First-principles data

r2SCAN+rVV10 run on oxygen-doped 2H-MoS2 (P63/mmc) at a doping level of 3.7×10²⁰ atoms/cm³ (1% S-site substitution), bulk, supercell model with neutral dopants, fixed undoped r2SCAN+rVV10 lattice, Wyckoff site symmetry 3m (remark: not checked against measurements) finished: average distance from O to its nearest neighbors = 2.066 Å, off-centre displacement of oxygen = 0.52 Å, mean NN distance dNN of the replaced atom (undoped host) = 2.405 Å
r2SCAN run on 4H-SiC (P63mc) at a substitutional O doping level of 7.6×10²⁰/cm³ (1.56% of Si lattice sites), periodic array of neutral dopants, site beside 4 C (hexagonal), at the undoped r2SCAN lattice, site symmetry m (remark: not checked against measurements; another form is close in energy, and other methods may prefer it) finished: average distance from O to its nearest neighbors = 2.005 Å, smallest first-neighbour distance around oxygen = 1.550 Å, longest bond length around O = 2.459 Å, off-centre displacement of oxygen = 0.47 Å, net magnetic moment per dopant = 2 μB, mean NN distance dNN of the replaced atom (undoped host) = 1.888 Å